Calculated properties

Within transition-state theory on r2SCAN+rVV10, an isolated Ni adatom on Cu(111) under 1.5% biaxial compressive strain (remark: not checked against measurements; functionals disagree on its spin; only a scale, as the barrier is under 3 kT) is found to have a hop frequency per pathway in the easiest direction at 25 °C of 3.4e+11 s⁻¹, a hop frequency per pathway in the easiest direction at 100 °C of 4.9e+11 s⁻¹, a hop frequency per pathway in the easiest direction at 250 °C of 7.5e+11 s⁻¹ and a hop frequency per pathway in the easiest direction at 400 °C of 9.4e+11 s⁻¹.
a F adatom on Pt(111) was studied in transition-state theory on r2SCAN+rVV10 (remark: this method missed its lab check on barriers; the program warned about an electronic state; only a scale, as the barrier is under 3 kT), where its hop frequency per pathway in the easiest direction at 400 °C equals 1.8e+11 s⁻¹.
a Mn adatom on Ir(110) was studied in transition-state theory on RPBE with PBEsol's prefactor (remark: the same calculation in r2SCAN+rVV10 missed its lab check on barriers), where its hop frequency per pathway in the easiest direction at 25 °C equals 140000 s⁻¹, its hop frequency per pathway in the easiest direction at 100 °C equals 4e+06 s⁻¹, its hop frequency per pathway in the easiest direction at 250 °C equals 1.9e+08 s⁻¹ and its hop frequency per pathway in the easiest direction at 400 °C equals 1.6e+09 s⁻¹.